## Al on Ti's site in a stack of amorphous Al2O3 between TiN(001) electrodes with 5.2 more O per nm², 2.0 Å from the electrode's outer plane at interface 1, at a site bonded to 5 N + 1 O, 8.6×10¹³ per cm²
r2SCAN results
remark: one site in one model; the defect moves or rebonds away from this site; includes another atom's leaving its site
Al–O bond length, the shortest bond of the Al atom: 1.84 Å
Q_Bader(Al): 2.59 e